DFT results

ordered In0.4Ga0.4Al0.2P in Cm, Mg atom occupying an In lattice site (Mg_{In}) (site 1 of 2), 1 in 6
functional: PBEsol
remark: doubtful
total magnetization of the cell: 0.269 μ_B
maximum spin magnetic moment on a single atom: 0.022 μ_B

ordered Ga0.5Al0.5N in Cm, neutral Ga on the Al site (Ga_{Al}) (site 3 of 3), 48-atom cell
functional: HSE06
calculated max. energy gap near EF: 3.971 eV
calculated HOMO-LUMO gap: 3.971 eV

Mg2CdZnTe4 in P3m1, In substituting for Zn, 1 in 4
functional: mBJ
remark: doubtful: the moment doesn't fit the electron count, so bands are partly filled on this k-mesh
total magnetization of the cell: 0.556 μ_B
maximum spin magnetic moment on a single atom: 0.160 μ_B

GaAlNP in Cm
functional: PBEsol
cell length a: 12.81 Å
b-axis length: 3.485 Å
c-axis lattice parameter: 6.041 Å
theoretical density: 3.930 g/cc
average nearest-neighbor distance: 2.054 Å
conventional unit cell angle β: 117.4 °

ordered GaSe0.5S0.5, neutral Se vacancy (V_{Se}) in a sheet, 32-atom cell
functional: LDA
ionization energy: 5.84 eV

In3GaN4 in R3m, (11-20) surface, 6.9 Å film
functional: HSE06
calculated smallest direct gap: 1.620 eV

B2 W0.5Mo0.5, (110) facet, 13.3 Å film
functional: PET-MAD-S 1.6 (machine-learned potential)
surface formation energy: 3.23 J m⁻²

strontium dibromide in Pnma, (100) facet, 17.3 Å film
functional: HSE06@PBE
ionization energy: 7.61 eV

manganese metastannate in R3c, Bi atom occupying a Sn lattice site (Bi_{Sn}), 1 in 8
functional: PBEsol
substitution energy E_sub: 1.33 eV

WSTe, atomically thin sheet
functional: r²SCAN
remark: doubtful
ionization energy: 5.88 eV

CdSn2Te3 in P-3m1, (10-10) facet, 7.8 Å film
functional: WC
CBM depth below vacuum: 4.05 eV

ordered Al0.5Ga0.5P0.5As0.5 in Pmc2_1, (010) facet, 20.4 Å film
functional: PBEsol+D3
CBM depth below vacuum: 4.22 eV